Computed values

reactant complex of the gas-phase silylation WH2Cp2 + Si2Cl6 → WH(SiCl3)Cp2 + SiHCl3, singlet
functional: ωB97X-D3(BJ)
W-H distance (bond that the reaction breaks): 1.72 Å
W-H Mayer bond order (bond that the reaction breaks): 0.85
Si-Si distance (bond that the reaction breaks): 2.34 Å
Si-Si Mayer bond order (bond that the reaction breaks): 0.89
W-Si distance (bond that the reaction forms): 4.46 Å
W-Si Mayer bond order (bond that the reaction forms): 0.00

exchange reaction WHBr4(g) + AlH3(g) → WH2Br3(g) + AlH2Br(g)
functional: ωB97X-D3(BJ)
W-H distance (new bond in the first product): 1.66 Å
W-H Mayer bond order (new bond in the first product): 0.92
Hirshfeld charge on the W in the first product: 0.35 e
Al-Br distance (new bond in the second product): 2.25 Å
Al-Br Mayer bond order (new bond in the second product): 1.18
Hirshfeld charge on the Al in the second product: 0.49 e